Calculated properties

BiSF (P3m1, no. 156), freestanding sheet, 2 layers by HSE12 (remark: doubtful) -> ionization energy 7.78 eV
(11-20) Br6GeScTl surface (#149), 7.0 Å film by HSE06 -> ionization energy 7.27 eV
GaAlN$_2$, (010)-oriented film, about 8 Å thick by TASK -> ionization energy 4.51 eV
BiSb$_2$GaTe$_6$ (Cm, no. 8), freestanding sheet, 2 layers by r²SCAN+D3(BJ)-ATM (remark: doubtful) -> ionization energy 4.97 eV
TiSnS2Se2 (Imm2), (110) surface, 15.3 Å film by r2SCAN -> ionization energy 6.11 eV
SiGe (001) surface (Pmma, no. 51), 16.6 Å film, hydrogen-capped by HSE06 -> ionization energy 4.88 eV
MgCd4SeTe4 (Cm), (010) surface, 6.8 Å film by PBEsol -> ionization energy 5.42 eV
NaAlSe2 (C2/c), (010) surface, 8.8 Å film by PBEsol -> ionization energy 5.92 eV